Valence-band holes in Y$_{2}$ZnTiO$_{6}$ (P2$_{1}$/c) was studied in r2SCAN + SOC, where its Seebeck coefficient α for a doping density of 1e+18/cm³ at 600 K equals 853 uV/K, its Seebeck coefficient α for a doping density of 1e+19/cm³ at 600 K equals 654 uV/K, its Seebeck coefficient α for a doping density of 1e+20/cm³ at 600 K equals 456 uV/K and its Seebeck coefficient α for a doping density of 1e+21/cm³ at 600 K equals 258 uV/K.
Within HSE06 + SOC, valence-band holes in MgBeSn$_{2}$P$_{4}$ (I$\bar{4}$) is found to have a Seebeck coefficient α for a doping density of 1e+18/cm³ at 600 K of 623 uV/K, a Seebeck coefficient α for a doping density of 1e+19/cm³ at 600 K of 426 uV/K, a Seebeck coefficient α for a doping density of 1e+20/cm³ at 600 K of 240 uV/K and a Seebeck coefficient α for a doping density of 1e+21/cm³ at 600 K of 94 uV/K.
Within r2SCAN + SOC, CB electrons in Hf$_{3}$SiO$_{8}$ (P$\bar{4}$3m) is found to have a Seebeck coefficient α for a doping density of 1e+18/cm³ at 600 K of -747 uV/K, a Seebeck coefficient α for a doping density of 1e+19/cm³ at 600 K of -548 uV/K, a Seebeck coefficient α for a doping density of 1e+20/cm³ at 600 K of -352 uV/K and a Seebeck coefficient α for a doping density of 1e+21/cm³ at 600 K of -166 uV/K.
Within r2SCAN + SOC, CB electrons in AgZn$_{2}$InTe$_{4}$ (I$\bar{4}$2m) is found to have a Seebeck coefficient α for a doping density of 1e+18/cm³ at 600 K of -288 uV/K, a Seebeck coefficient α for a doping density of 1e+19/cm³ at 600 K of -123 uV/K and a Seebeck coefficient α for a doping density of 1e+20/cm³ at 600 K of -63 uV/K.
Within r2SCAN + SOC, valence-band holes in ordered Sb$_{2}$Se$_{1.5}$S$_{1.5}$ (P2$_{1}$/m) (remark: The undoped crystal's own electrons and holes change the coefficient by 10 μV/K or more up to 10¹⁸ per cm³ at 900 K, and the second set's often at heavier doping and lower temperature too. Those values hang on the gap, and on giving electrons and holes the same relaxation time. r2SCAN usually makes a gap too narrow. HSE06 gives these bands a gap of 1.47 eV) is found to have a Seebeck coefficient α for a doping density of 1e+18/cm³ at 600 K of 663 uV/K, a Seebeck coefficient α for a doping density of 1e+19/cm³ at 600 K of 465 uV/K, a Seebeck coefficient α for a doping density of 1e+20/cm³ at 600 K of 272 uV/K and a Seebeck coefficient α for a doping density of 1e+21/cm³ at 600 K of 115 uV/K.
CB electrons in Ag$_{2}$AuAlF$_{6}$ (C2/m) was studied in r2SCAN + SOC, where its Seebeck coefficient α for a doping density of 1e+18/cm³ at 600 K equals -631 uV/K, its Seebeck coefficient α for a doping density of 1e+19/cm³ at 600 K equals -434 uV/K, its Seebeck coefficient α for a doping density of 1e+20/cm³ at 600 K equals -242 uV/K and its Seebeck coefficient α for a doping density of 1e+21/cm³ at 600 K equals -88 uV/K.
Holes in ZnAuF5 (P-1) was studied in HSE06 + SOC, where its Seebeck coefficient α for a doping density of 1e+18/cm³ at 600 K equals 756 uV/K, its Seebeck coefficient α for a doping density of 1e+19/cm³ at 600 K equals 558 uV/K, its Seebeck coefficient α for a doping density of 1e+20/cm³ at 600 K equals 360 uV/K and its Seebeck coefficient α for a doping density of 1e+21/cm³ at 600 K equals 168 uV/K.
CB electrons in CaV$_{2}$O$_{6}$ (C2/m) was studied in HSE06 + SOC (remark: The electrons are so heavy that they may hop rather than move in bands, which the calculation assumes), where its Seebeck coefficient α for a doping density of 1e+18/cm³ at 600 K equals -881 uV/K, its Seebeck coefficient α for a doping density of 1e+19/cm³ at 600 K equals -683 uV/K, its Seebeck coefficient α for a doping density of 1e+20/cm³ at 600 K equals -484 uV/K and its Seebeck coefficient α for a doping density of 1e+21/cm³ at 600 K equals -286 uV/K.
Within HSE06 + SOC, valence-band holes in Ba$_{3}$SeS$_{2}$ (P$\bar{3}$m1) is found to have a Seebeck coefficient α for a doping density of 1e+18/cm³ at 600 K of 679 uV/K, a Seebeck coefficient α for a doping density of 1e+19/cm³ at 600 K of 482 uV/K, a Seebeck coefficient α for a doping density of 1e+20/cm³ at 600 K of 293 uV/K and a Seebeck coefficient α for a doping density of 1e+21/cm³ at 600 K of 141 uV/K.
Within r2SCAN + SOC, valence-band holes in hexagonal BaBr$_{2}$ is found to have a Seebeck coefficient α for a doping density of 1e+18/cm³ at 600 K of 728 uV/K, a Seebeck coefficient α for a doping density of 1e+19/cm³ at 600 K of 529 uV/K, a Seebeck coefficient α for a doping density of 1e+20/cm³ at 600 K of 332 uV/K and a Seebeck coefficient α for a doping density of 1e+21/cm³ at 600 K of 142 uV/K.
CB electrons in Hf$_{2}$ZrNi$_{4}$Sb$_{4}$ (I$\bar{4}$2m) was studied in r2SCAN + SOC (remark: The undoped crystal's own electrons and holes change the coefficient by 10 μV/K or more up to 10¹⁸ per cm³ at 600 K and up to 10¹⁹ at 900 K, and the second set's often at heavier doping and lower temperature too. Those values hang on the gap, and on giving electrons and holes the same relaxation time. HSE06 gives these bands a gap of 0.87 eV), where its Seebeck coefficient α for a doping density of 1e+18/cm³ at 600 K equals -649 uV/K, its Seebeck coefficient α for a doping density of 1e+19/cm³ at 600 K equals -475 uV/K, its Seebeck coefficient α for a doping density of 1e+20/cm³ at 600 K equals -281 uV/K and its Seebeck coefficient α for a doping density of 1e+21/cm³ at 600 K equals -117 uV/K.
CB electrons in gamma-GeSe (P6$_{3}$mc) was studied in r2SCAN + SOC (remark: The undoped crystal's own electrons and holes change the coefficient by 10 μV/K or more up to 10¹⁹ per cm³ at 300 K, up to 10²⁰ at 600 K and up to 10²⁰ at 900 K, and the second set's often at heavier doping and lower temperature too. Those values hang on the gap, and on giving electrons and holes the same relaxation time. r2SCAN usually makes a gap too narrow. HSE06 gives these bands a gap of 0.21 eV), where its Seebeck coefficient α for a doping density of 1e+18/cm³ at 600 K equals -102 uV/K, its Seebeck coefficient α for a doping density of 1e+19/cm³ at 600 K equals -137 uV/K, its Seebeck coefficient α for a doping density of 1e+20/cm³ at 600 K equals -201 uV/K and its Seebeck coefficient α for a doping density of 1e+21/cm³ at 600 K equals -86 uV/K.
Holes in SnSe2 (Fd-3m) was studied in HSE06 + SOC, where its Seebeck coefficient α for a doping density of 1e+18/cm³ at 600 K equals 769 uV/K, its Seebeck coefficient α for a doping density of 1e+19/cm³ at 600 K equals 574 uV/K, its Seebeck coefficient α for a doping density of 1e+20/cm³ at 600 K equals 375 uV/K and its Seebeck coefficient α for a doping density of 1e+21/cm³ at 600 K equals 177 uV/K.
Within HSE06, valence-band holes in BaIn$_{2}$O$_{4}$ (P2$_{1}$/c) is found to have a Seebeck coefficient α for a doping density of 1e+18/cm³ at 600 K of 686 uV/K, a Seebeck coefficient α for a doping density of 1e+19/cm³ at 600 K of 488 uV/K, a Seebeck coefficient α for a doping density of 1e+20/cm³ at 600 K of 288 uV/K and a Seebeck coefficient α for a doping density of 1e+21/cm³ at 600 K of 76 uV/K.
Within r2SCAN + SOC, CB electrons in Ba$_{3}$SiO$_{5}$ (I4/mcm) is found to have a Seebeck coefficient α for a doping density of 1e+18/cm³ at 600 K of -735 uV/K, a Seebeck coefficient α for a doping density of 1e+19/cm³ at 600 K of -537 uV/K, a Seebeck coefficient α for a doping density of 1e+20/cm³ at 600 K of -339 uV/K and a Seebeck coefficient α for a doping density of 1e+21/cm³ at 600 K of -141 uV/K.
Valence-band holes in RhSbSe (P2$_{1}$3) was studied in r2SCAN + SOC (remark: The undoped crystal's own electrons and holes change the coefficient by 10 μV/K or more up to 10¹⁹ per cm³ at 900 K, and the second set's often at heavier doping and lower temperature too. Those values hang on the gap, and on giving electrons and holes the same relaxation time. r2SCAN usually makes a gap too narrow. HSE06 gives these bands a gap of 1.13 eV), where its Seebeck coefficient α for a doping density of 1e+18/cm³ at 600 K equals 655 uV/K, its Seebeck coefficient α for a doping density of 1e+19/cm³ at 600 K equals 463 uV/K, its Seebeck coefficient α for a doping density of 1e+20/cm³ at 600 K equals 271 uV/K and its Seebeck coefficient α for a doping density of 1e+21/cm³ at 600 K equals 108 uV/K.
Holes in BaPtAs (P213) was studied in HSE06 + SOC, where its Seebeck coefficient α for a doping density of 1e+18/cm³ at 600 K equals 13 uV/K, its Seebeck coefficient α for a doping density of 1e+19/cm³ at 600 K equals 13 uV/K, its Seebeck coefficient α for a doping density of 1e+20/cm³ at 600 K equals 17 uV/K and its Seebeck coefficient α for a doping density of 1e+21/cm³ at 600 K equals 28 uV/K.
Within r2SCAN + SOC, CB electrons in half-Heusler DyNiSb (remark: The undoped crystal's own electrons and holes change the coefficient by 10 μV/K or more up to 10¹⁹ per cm³ at 600 K and up to 10²⁰ at 900 K, and the second set's often at heavier doping and lower temperature too. Those values, of which some even have their sign reversed, hang on the gap, and on giving electrons and holes the same relaxation time. In the DFT code and without spin-orbit coupling, HSE06 gives these bands a gap of 0.45 eV) is found to have a Seebeck coefficient α for a doping density of 1e+18/cm³ at 600 K of -29 uV/K, a Seebeck coefficient α for a doping density of 1e+19/cm³ at 600 K of -394 uV/K, a Seebeck coefficient α for a doping density of 1e+20/cm³ at 600 K of -292 uV/K and a Seebeck coefficient α for a doping density of 1e+21/cm³ at 600 K of -111 uV/K.
Within HSE06 + SOC, CB electrons in KCdSb (P4/nmm) is found to have a Seebeck coefficient α for a doping density of 1e+18/cm³ at 600 K of -95 uV/K, a Seebeck coefficient α for a doping density of 1e+19/cm³ at 600 K of -163 uV/K and a Seebeck coefficient α for a doping density of 1e+20/cm³ at 600 K of -86 uV/K.
Valence-band holes in LiScO$_{2}$ (I4$_{1}$/amd) was studied in r2SCAN + SOC, where its Seebeck coefficient α for a doping density of 1e+18/cm³ at 600 K equals 825 uV/K, its Seebeck coefficient α for a doping density of 1e+19/cm³ at 600 K equals 627 uV/K, its Seebeck coefficient α for a doping density of 1e+20/cm³ at 600 K equals 429 uV/K and its Seebeck coefficient α for a doping density of 1e+21/cm³ at 600 K equals 237 uV/K.
Electrons in Zn2SnSiN4 (Pmn21) was studied in r2SCAN + SOC, where its Seebeck coefficient α for a doping density of 1e+18/cm³ at 600 K equals -394 uV/K, its Seebeck coefficient α for a doping density of 1e+19/cm³ at 600 K equals -205 uV/K and its Seebeck coefficient α for a doping density of 1e+20/cm³ at 600 K equals -69 uV/K.
CB electrons in KZnAs (P6$_{3}$/mmc) was studied in HSE06 + SOC, where its Seebeck coefficient α for a doping density of 1e+18/cm³ at 600 K equals -324 uV/K, its Seebeck coefficient α for a doping density of 1e+19/cm³ at 600 K equals -148 uV/K and its Seebeck coefficient α for a doping density of 1e+20/cm³ at 600 K equals -63 uV/K.
Electrons in Ca2(CN2)F2 (P-3m1) was studied in HSE06 + SOC, where its Seebeck coefficient α for a doping density of 1e+18/cm³ at 600 K equals -543 uV/K, its Seebeck coefficient α for a doping density of 1e+19/cm³ at 600 K equals -346 uV/K, its Seebeck coefficient α for a doping density of 1e+20/cm³ at 600 K equals -164 uV/K and its Seebeck coefficient α for a doping density of 1e+21/cm³ at 600 K equals -38 uV/K.
CB electrons in PtP$_{2}$O$_{6}$F$_{2}$ (P$\bar{3}$) was studied in r2SCAN + SOC (remark: The electrons are so heavy that they may hop rather than move in bands, which the calculation assumes), where its Seebeck coefficient α for a doping density of 1e+18/cm³ at 600 K equals -878 uV/K, its Seebeck coefficient α for a doping density of 1e+19/cm³ at 600 K equals -680 uV/K, its Seebeck coefficient α for a doping density of 1e+20/cm³ at 600 K equals -481 uV/K and its Seebeck coefficient α for a doping density of 1e+21/cm³ at 600 K equals -282 uV/K.
Within r2SCAN + SOC, valence-band holes in C$_{14}$H$_{8}$Ag$_{2}$N$_{8}$ (P$\bar{1}$) is found to have a Seebeck coefficient α for a doping density of 1e+18/cm³ at 600 K of 759 uV/K, a Seebeck coefficient α for a doping density of 1e+19/cm³ at 600 K of 561 uV/K, a Seebeck coefficient α for a doping density of 1e+20/cm³ at 600 K of 362 uV/K and a Seebeck coefficient α for a doping density of 1e+21/cm³ at 600 K of 163 uV/K.
Within HSE06 + SOC, valence-band holes in AuInGeS$_{3}$ (Cmcm) is found to have a Seebeck coefficient α for a doping density of 1e+18/cm³ at 600 K of 552 uV/K, a Seebeck coefficient α for a doping density of 1e+19/cm³ at 600 K of 355 uV/K, a Seebeck coefficient α for a doping density of 1e+20/cm³ at 600 K of 164 uV/K and a Seebeck coefficient α for a doping density of 1e+21/cm³ at 600 K of 44 uV/K.
Holes in MgZn3Te4 (I-42m) was studied in HSE06 + SOC, where its Seebeck coefficient α for a doping density of 1e+18/cm³ at 600 K equals 569 uV/K, its Seebeck coefficient α for a doping density of 1e+19/cm³ at 600 K equals 372 uV/K, its Seebeck coefficient α for a doping density of 1e+20/cm³ at 600 K equals 186 uV/K and its Seebeck coefficient α for a doping density of 1e+21/cm³ at 600 K equals 63 uV/K.
CB electrons in Bi$_{3}$Mg$_{2}$Sb$_{3}$O$_{14}$ (R$\bar{3}$m) was studied in r2SCAN + SOC, where its Seebeck coefficient α for a doping density of 1e+18/cm³ at 600 K equals -604 uV/K, its Seebeck coefficient α for a doping density of 1e+19/cm³ at 600 K equals -408 uV/K, its Seebeck coefficient α for a doping density of 1e+20/cm³ at 600 K equals -225 uV/K and its Seebeck coefficient α for a doping density of 1e+21/cm³ at 600 K equals -102 uV/K.
Within HSE06 + SOC, electrons in NbRhGe (Pnma) is found to have a Seebeck coefficient α for a doping density of 1e+18/cm³ at 600 K of 15 uV/K, a Seebeck coefficient α for a doping density of 1e+19/cm³ at 600 K of 14 uV/K, a Seebeck coefficient α for a doping density of 1e+20/cm³ at 600 K of 12 uV/K and a Seebeck coefficient α for a doping density of 1e+21/cm³ at 600 K of -16 uV/K.
Valence-band holes in DyCl$_{3}$ (Cmcm) was studied in r2SCAN + SOC, where its Seebeck coefficient α for a doping density of 1e+18/cm³ at 600 K equals 672 uV/K, its Seebeck coefficient α for a doping density of 1e+19/cm³ at 600 K equals 474 uV/K, its Seebeck coefficient α for a doping density of 1e+20/cm³ at 600 K equals 280 uV/K and its Seebeck coefficient α for a doping density of 1e+21/cm³ at 600 K equals 114 uV/K.
Holes in Cs2PdSb2 (Cmcm) was studied in r2SCAN + SOC (remark: The undoped crystal's own electrons and holes change the coefficient by 10 μV/K or more up to 10¹⁹ per cm³ at 900 K, and the second set's often at heavier doping and lower temperature too. Those values, of which some even have their sign reversed, hang on the gap, and on giving electrons and holes the same relaxation time. HSE06 gives these bands a gap of 1.23 eV), where its Seebeck coefficient α for a doping density of 1e+18/cm³ at 600 K equals 723 uV/K, its Seebeck coefficient α for a doping density of 1e+19/cm³ at 600 K equals 533 uV/K, its Seebeck coefficient α for a doping density of 1e+20/cm³ at 600 K equals 336 uV/K and its Seebeck coefficient α for a doping density of 1e+21/cm³ at 600 K equals 148 uV/K.
CB electrons in Sr$_{2}$CaP$_{4}$ (Fdd2) was studied in r2SCAN + SOC (remark: The undoped crystal's own electrons and holes change the coefficient by 10 μV/K or more up to 10¹⁸ per cm³ at 900 K, and the second set's often at heavier doping and lower temperature too. Those values hang on the gap, and on giving electrons and holes the same relaxation time. r2SCAN usually makes a gap too narrow. HSE06 gives these bands a gap of 1.50 eV), where its Seebeck coefficient α for a doping density of 1e+18/cm³ at 600 K equals -633 uV/K, its Seebeck coefficient α for a doping density of 1e+19/cm³ at 600 K equals -436 uV/K, its Seebeck coefficient α for a doping density of 1e+20/cm³ at 600 K equals -248 uV/K and its Seebeck coefficient α for a doping density of 1e+21/cm³ at 600 K equals -94 uV/K.